First-principles data

Compound, Symmetry, Case, Functional, Remark, Result
NaLaZr2O6, Amm2, -, r2SCAN+D3(BJ)-ATM, -, hole effective mass m_h* harmonically averaged over directions 1.467 mₑ
AsBiSe₂Te, R3m, -, PBE+D3(BJ), doubtful: the gap is so narrow that the bands may be inverted, hole effective mass m_h* harmonically averaged over directions 0.122 mₑ
CoRuMoW, Pmmm, -, PBE, -, V/N 14 Å3/atom
Ga2S2Se, P-3m1, at 1.5 GPa, rVV10, -, density of states within about 0.2 eV of the Fermi energy 0.536 states/eV per atom
Sb2Se2Te, -, sheet, HSE06, -, calculated minimum direct band gap 1.374 eV
Ti₂HfSn₃O₉, Cmmm, under an applied pressure of 2 GPa, LDA, -, calculated bandgap 1.4 eV
In₄PAs₂Sb, Pm, -, PBE, -, K_0 47 GPa
MnAgO₂, P6₃/mmc, -, PBE, -, net magnetic moment μ 1.0 μB per atom